Calculated properties

We ran r²SCAN on Ba₂Ni₂Ga₃Al [#8] and found that its ΔEf is -0.46 eV atom⁻¹.